MgScS2 [R-3m] by PET-OMAD-S (machine-learned potential) (remark: without LO-TO splitting) => highest phonon wavenumber at q = 0 (without LO–TO splitting) 313 cm-1
BaTa4C6 [P4/mmm] by SevenNet-0 (machine-learned potential) (remark: without LO-TO splitting) => highest phonon wavenumber at q = 0 (without LO–TO splitting) 583 cm-1